Within r2SCAN+rVV10, neutral V_Cu (next to 3 Al and 6 Y) in YCuAl (P-62m) (27-atom cell, from the pure elements) is found to have a defect formation energy of 1.0 eV.
Neutral Sr_i in Ba2Sr2Cu (P4/mmm) (30-atom cell, from the pure elements) was studied in GGA-PBEsol (remark: doubtful: the cell, or its vacuum, may be too small for this result), where its defect formation energy equals 0.4 eV.
Within GGA-PBEsol, neutral V_Sn in a sheet of MgSnAt4 (36-atom cell, from the pure elements) is found to have a defect formation energy of 1.9 eV.
Within MACE-MPA-0 (machine-learned potential), neutral Si_Mo in W2MoSiC4 (P3m1) (32-atom cell, from the pure elements) is found to have a defect formation energy of -0.4 eV.
Neutral Ga_Hf in Hf3Zr7Ga3Sb3 (P-62m) (32-atom cell, from the pure elements) was studied in r2SCAN+D3(BJ)-ATM, where its defect formation energy equals 1.7 eV.
Within r2SCAN meta-GGA, neutral V_Ti in TiNb2N3 (P-6m2) (48-atom cell, from the pure elements) is found to have a defect formation energy of 3.0 eV.
Within SCAN+rVV10, neutral Zn_Mg (site 2 of 2) in Mg3Cd2ZnTe6 (P-4m2) (48-atom cell, from the pure elements) (remark: doubtful: it includes the strain energy of another functional's geometry) is found to have a defect formation energy of 1.1 eV.
Within r2SCAN meta-GGA, a neutral Ni vacancy (next to 4 Fe and 8 Pd) in MnFe2Pd4Ni5 (P4mm) (48-atom cell, from the pure elements) is found to have a defect formation energy of 1.3 eV.